Calculated properties

Compound & Space group & Method & Result \\
\hline
MgTiF6 & P-31c & DFT-HSE06 & theoretical band gap 7.0 eV \\
ReTa$_{8}$ & I4/mmm, no. 139 & DFT-r2SCAN & lowest q = 0 optical phonon frequency ν$_{opt}$ (minus sign if imaginary) 84.99 1/cm \\